First-principles data

[DFT-r2SCAN] CaNiSn₂Ge (I4mm): DOS within ~0.2 eV of EF = 0.267 states/eV per atom, ħω_p (directional average) = 3.952 eV, intraband plasma frequency ωp (E ∥ ab) = 4.053 eV, Drude ħω_p (c-axis component) = 3.742 eV, direction-averaged ρλ = 22.64 10⁻¹⁶ Ω m², in-plane ρ0 × λ (⊥ c) = 23.18 10⁻¹⁶ Ω m²
[DFT-HSE06] Ti₃Ir₂Pd (P4/mmm): DOS within ~0.2 eV of EF = 0.757 states/eV per atom
[mTASK] Cu₃Sn₄ (C2/m), in the Au₃Sn₄ lattice: DOS within ~0.2 eV of EF = 0.409 states/eV per atom
[HSE12s] Sc₅SbP₄ (Immm): DOS within ~0.2 eV of EF = 0.101 states/eV per atom
[r2SCAN+D3(BJ)] D022 VPt3 (I4/mmm), +1.5% uniaxial strain along [110]: DOS within ~0.2 eV of EF = 0.769 states/eV per atom, mean magnitude of the group velocity on the Fermi surface = 3.883 10⁵ m/s, DOS spin polarization near EF = 43.87 %, largest local magnetic moment (spin contribution) = 1.309 Bohr magnetons, strain energy = 3.797 meV/atom, stress along the uniaxial loading direction (positive for tension) = 5.258 GPa [experimental value: unstrained VPt3 (phase not stated): ordered moment = 1 μB (for V, 1.7 K, atomically ordered)]
[DFT-r2SCAN] Ru4Al3Sn (Pmmm): DOS within ~0.2 eV of EF = 0.700 states/eV per atom
[HSEsol] MgNbNi₂ (P4/mmm) (remark: doubtful): DOS within ~0.2 eV of EF = 0.401 states/eV per atom, mean magnitude of the group velocity on the Fermi surface = 5.222 10⁵ m/s
[r2SCAN+SOC] AgGeSb (P6₃mc), in the NaGeSb lattice: DOS within ~0.2 eV of EF = 0.261 states/eV per atom
[OFR2] Nb₂WSi₆ (C222): DOS within ~0.2 eV of EF = 0.295 states/eV per atom
[DFT-r2SCAN] TaRh (P4/mmm): DOS within ~0.2 eV of EF = 0.728 states/eV per atom, mean magnitude of the group velocity on the Fermi surface = 6.363 10⁵ m/s, ħω_p (directional average) = 7.464 eV, intraband plasma frequency ωp (E ∥ ab) = 7.398 eV, Drude ħω_p (c-axis component) = 7.593 eV, direction-averaged ρλ = 6.330 10⁻¹⁶ Ω m²
[rev-vdW-DF2] Ba₂RuTaO₆ (Fm3̄m): DOS within ~0.2 eV of EF = 0.374 states/eV per atom, DOS spin polarization near EF = -76.77 %, largest local magnetic moment (spin contribution) = 0.761 Bohr magnetons
[DFT-r2SCAN] TiSn (P6/mmm): DOS within ~0.2 eV of EF = 0.510 states/eV per atom, DOS spin polarization near EF = 1.90 %, largest local magnetic moment (spin contribution) = 0.762 Bohr magnetons, ħω_p (directional average) = 3.142 eV, intraband plasma frequency ωp (E ∥ ab) = 3.370 eV, Drude ħω_p (c-axis component) = 2.625 eV
[DFT-r2SCAN] HgZrPd (P4/nmm): DOS within ~0.2 eV of EF = 0.474 states/eV per atom
[r2SCAN+rVV10] SnPbGe2Te6 (P312), +0.5% biaxial strain in the (0001) plane: DOS within ~0.2 eV of EF = 0.278 states/eV per atom, strain energy = 0.354 meV/atom, average in-plane stress (tensile positive) = 0.361 GPa
[DFT-PBEsol] Be4ZrTi (Immm), +1% biaxial strain in the (001) plane, other dimensions held: DOS within ~0.2 eV of EF = 0.562 states/eV per atom, strain energy = 2.368 meV/atom, average in-plane stress (tensile positive) = 2.950 GPa
[WC] Cu₄Zn₃Al (I4/mmm): DOS within ~0.2 eV of EF = 0.213 states/eV per atom
[DFT-r2SCAN] MoAuAl (I4mm), in the NbAuAl lattice: DOS within ~0.2 eV of EF = 0.835 states/eV per atom, mean magnitude of the group velocity on the Fermi surface = 3.089 10⁵ m/s, ħω_p (directional average) = 3.967 eV, intraband plasma frequency ωp (E ∥ ab) = 4.383 eV, Drude ħω_p (c-axis component) = 2.966 eV, direction-averaged ρλ = 13.25 10⁻¹⁶ Ω m²
[DFT-HSE06] WRu₂Zn (Fm3̄m): DOS within ~0.2 eV of EF = 0.065 states/eV per atom
[DFT-r2SCAN] HfTiWPd (P4mm): DOS within ~0.2 eV of EF = 0.642 states/eV per atom, mean magnitude of the group velocity on the Fermi surface = 4.262 10⁵ m/s, ħω_p (directional average) = 4.719 eV, intraband plasma frequency ωp (E ∥ ab) = 5.157 eV, Drude ħω_p (c-axis component) = 3.690 eV, direction-averaged ρλ = 11.29 10⁻¹⁶ Ω m²
[DFT-PBEsol] Ga₃AlAsSb₃ (P3m1), ε_[112̄0] = -1%, uniaxial: DOS within ~0.2 eV of EF = 0.036 states/eV per atom, strain energy = 0.703 meV/atom, stress along the uniaxial loading direction (positive for tension) = -0.842 GPa
[WC] TaN (P-62m), +1.6% biaxial strain in the (0001) plane: DOS within ~0.2 eV of EF = 0.102 states/eV per atom, strain energy = 12.49 meV/atom, average in-plane stress (tensile positive) = 10.66 GPa
[DFT-r2SCAN] Sc₃ZnC (P6₃/m): DOS within ~0.2 eV of EF = 0.675 states/eV per atom
[HISS] Ti₆PdIn (Pm3̄): DOS within ~0.2 eV of EF = 0.520 states/eV per atom
[DFT-r2SCAN] IrPtAl2 (Cmme), on the lattice of IrCuAl2: DOS within ~0.2 eV of EF = 0.407 states/eV per atom
[rVV10] V₆IrGa (Pm3̄): DOS within ~0.2 eV of EF = 1.020 states/eV per atom
[DFT-r2SCAN] CaIr₃B (Pm3̄m): DOS within ~0.2 eV of EF = 0.362 states/eV per atom
[DFT (LDA)] tungsten mononitride (Cm): DOS within ~0.2 eV of EF = 0.128 states/eV per atom
[GAM] Ta₃Mo₅ (Cmmm): DOS within ~0.2 eV of EF = 0.536 states/eV per atom
[r2SCAN+D3(BJ)] Mg₂Pd₃Sn₂ (R3m): DOS within ~0.2 eV of EF = 0.363 states/eV per atom
[optB88-vdW] Ta3Rh5 (Cmmm), +1.6% biaxial strain in the (001) plane: DOS within ~0.2 eV of EF = 0.785 states/eV per atom
[DFT-HSE06] Heusler LuPd₂Sn: DOS within ~0.2 eV of EF = 0.344 states/eV per atom, mean magnitude of the group velocity on the Fermi surface = 7.343 10⁵ m/s
[DFT-r2SCAN] HfV₅W₂ (I4/mmm): DOS within ~0.2 eV of EF = 1.447 states/eV per atom